First-principles data

Formula & Symmetry & System & Method & Remark & Result \\
\hline
Au4 Cs2 K1 Rb1 Se4 & Imm2, no. 44 & ε_[100] = -2%, uniaxial & PBEsol & - & calculated smallest direct gap 1.879 eV \\
Al1 Se1 Si1 & R-3m, no. 166 & lattice fixed to that of AlSiS & HSE06 & - & calculated band gap 1.47 eV \\
Al3 As5 In3 Sb1 & Cm, no. 8 & - & MACE-MPA-0 (machine-learned potential) & - & formation energy -0.14 eV/atom \\
In2Ga5AlP8 & P3m1 & - & revTPSS & doubtful: it includes the strain energy of another functional's geometry & formation energy -0.31 eV/atom \\